{"formula": "RbAlSe2", "sg": "#15", "xc": "DFT-HSE06", "computed least direct gap [eV]": 3.71}
{"formula": "TiNF", "sg": "#129", "xc": "r2SCAN+rVV10", "density [g/cm³]": 3.93, "energy above competing phases [meV/atom]": 36, "cohesive energy [eV/atom]": 6.07}
{"formula": "Ba2Ca(BO3)2", "sg": "#12", "xc": "DFT-r2SCAN", "electronic permittivity": 3.22, "lowest optical vibration at Γ [cm⁻¹]": 78, "highest vibration at Γ, with the longitudinal shift [cm⁻¹]": 1332}
{"formula": "LiLu2CuSe4", "sg": "#11", "xc": "r2SCAN+D4", "net magnetic moment [μB/atom]": 0.00}